Calculated properties

When the (20-3) surface of Sb3AsTe6 in P21/m is calculated with r2SCAN+rVV10, the specific surface energy is 0.2 J/m2.